[r2SCAN on HSE06 geometries] α-Al2O3 (space group R-3c), Zn on Al's site next to a vacancy of Al, charge -2, spin 1, about C1 symmetry, nucleus: Al with 6 O at 1.83 to 1.96 Å, 4.66 Å from the atom with the most spin (remark: the isotropic part lacks core polarization): a_iso(²⁷Al) = -9.74 MHz, b(²⁷Al) = (A_∥ − A_iso)/2 = 0.52 MHz
[HSE06] 2H-aluminum nitride, Be_Al-V_Al associate, charge -1, spin 3/2, about Cs symmetry, nucleus: Al with 4 N at 1.85 to 1.90 Å, 3.79 Å from the atom with the most spin, mean of 2 alike (remark: a state with opposed spins is lower; the ground state is unsure; the isotropic part lacks core polarization): a_iso(²⁷Al) = -7.34 MHz, b(²⁷Al) = (A_∥ − A_iso)/2 = 0.45 MHz